Simulation summary

Task: estimate the HSE06 ΔSCF on r2SCAN+rVV10 geometries result for a C atom (in C8H25MoN4; bonded to 3 H and N; one of 8 alike) of reacted Mo(NMe2)4 (turned into C8H25MoN4 (with H from the slab, on O)) on amorphous SiO2 surface with OH at an areal density of 4.1 nm⁻² (coverage 0.69 per nm²) (remark: not checked against measurements; one small patch, and a learned potential made the glass; the surface is metastable, as it has a lower form; other products may be lower).
Answer: core-level C 1s binding-energy shift (relative to C bonded to 3 H and N in gaseous Mo(NMe2)4) -0.30 eV